Computed values

brownmillerite Ca2Co2O5 (Pbcm); r2SCAN+U; shear modulus 57 GPa; Young's modulus 148 GPa
ZnNiGeO4 (P4122); r2SCAN+U; shear modulus 83 GPa; Young's modulus 218 GPa
Hf3Ni4Ge4 (Immm); LDA; shear modulus 101 GPa; Young's modulus 257 GPa
HfTaAs (Pnma); r²SCAN; shear modulus 94 GPa; Young's modulus 240 GPa
Na3SI (Pnma); r2SCAN+rVV10; shear modulus 11 GPa; Young's modulus 28 GPa
AuGeTe (Pbcn); r2SCAN+D4; shear modulus 22 GPa; Young's modulus 57 GPa
FeTiTaO6 (P42nm); r2SCAN+U; shear modulus 109 GPa; Young's modulus 281 GPa
Y2MoO6 (P212121); r2SCAN+U; shear modulus 51 GPa; Young's modulus 137 GPa
CrNiRh2 (P4/mmm); r²SCAN; shear modulus 124 GPa; Young's modulus 310 GPa
Ag2MgGeTe4 (I-4); r²SCAN; shear modulus 14 GPa; Young's modulus 37 GPa
Sc3CuSi2 (Pnma); r2SCAN+rVV10; shear modulus 63 GPa; Young's modulus 155 GPa
MgAl2O4 spinel (Fd-3m); LDA; shear modulus 104 GPa; Young's modulus 265 GPa; vs experimental value: shear modulus = 109 GPa (spinel), Young's modulus = 238 GPa (spinel, ceramic, 298 K)